DFT results

YRuGa3 (Pm-3m), zinc-for-gallium substitution (10-fold site), 1 out of 18; HSE06; density of states within about 0.4 eV of the Fermi level 0.349 states/eV per atom
(100)-oriented CuTiGe surface (I4/mmm), 10.8-Å-thick slab; PBEsol; work function 4.4 eV
PbCd2HgSe4 (I-42m); SOGGA; electron effective mass 1.11 electron masses
MnCuGa (P63/mmc); HSE06; density of states within about 0.2 eV of the Fermi level 0.314 states/eV per atom; spin polarisation near the Fermi level -39.49 %; largest spin moment on one atom 4.184 μB